{"compound": "Zn2SeTe", "space_group": "P3m1", "method": "revPBE", "conduction-band effective mass [m0]": 0.09}
{"compound": "monoclinic HgZn3Se4", "space_group": "Pm, monoclinic", "system": "-0.5% biaxial strain in the (010) plane", "method": "GGA-PBEsol", "conduction-band effective mass [m0]": 0.05}
{"compound": "trigonal Ga3InSe4", "space_group": "P3m1, trigonal", "method": "PBE+D3(BJ)", "conduction-band effective mass [m0]": 0.09}
{"compound": "trigonal TiSi2C3", "space_group": "P3m1, trigonal", "system": "-2.25% biaxial strain in the (0001) plane", "method": "DFT-LDA", "conduction-band effective mass [m0]": 1.17}
{"compound": "orthorhombic Li8SiGeO8", "space_group": "Amm2, orthorhombic", "system": "+1% uniaxial strain along [010]", "method": "GGA-PBE", "conduction-band effective mass [m0]": 0.65}
{"compound": "tetragonal TaLaO4", "space_group": "P-4m2, tetragonal", "system": "on the lattice of YTaO4", "method": "DFT-LDA", "conduction-band effective mass [m0]": 0.62}
{"compound": "orthorhombic Zr2GeSiO8", "space_group": "Imm2, orthorhombic", "method": "GGA-PBE", "conduction-band effective mass [m0]": 0.46}
{"compound": "BaAl2SnO6", "space_group": "I-42m", "method": "revPBE", "conduction-band effective mass [m0]": 0.26}
{"compound": "monoclinic ZnMg3O4", "space_group": "C2/m, monoclinic", "system": "-2.4% biaxial strain in the (001) plane", "method": "GGA-PBEsol", "conduction-band effective mass [m0]": 0.33}
{"compound": "tetragonal BiAgCs2IBr5", "space_group": "I4mm, tetragonal", "system": "at 4 GPa", "method": "GGA-PBE", "conduction-band effective mass [m0]": 0.26}
{"compound": "β-AlLiH4", "system": "+2% uniaxial strain along [001], other dimensions held", "method": "PBE+D3(BJ)", "conduction-band effective mass [m0]": 0.51}
{"compound": "orthorhombic Pb2HfBa3O9", "space_group": "Amm2, orthorhombic", "method": "GGA-PBE", "conduction-band effective mass [m0]": 0.17}